First-principles data

Crystal; Symmetry; Method; Calculated smallest direct gap including spin–orbit coupling (SOC) [eV]
LaHfTaO6; P-31c; r²SCAN; 4.89
Cs3I2Cl; P-3m1, trigonal; r²SCAN+rVV10; 4.16
BiCs4H; C2/c, monoclinic; r²SCAN+rVV10; 0.72
C17H14AuClN2; P-1; r²SCAN+rVV10; 2.36
SnGaAsO6; P-31c, trigonal; r²SCAN; 2.06
PaKRb2I8; P-1, triclinic; r²SCAN+rVV10; 0.83
RhBiSr3O6; R-3c, rhombohedral; r²SCAN; 1.76
Nb2PaRbO8; P-3m1, trigonal; r²SCAN; 3.70
AgBaSbSe3; C2/c, monoclinic; r²SCAN+rVV10; 1.29
Cd2BiAcO6; R3, rhombohedral; r²SCAN; 1.36
Sr2TeBrCl; C2/m, monoclinic; r²SCAN+rVV10; 3.14
Hf3Pt4Sb4; I-42m; r²SCAN; 1.43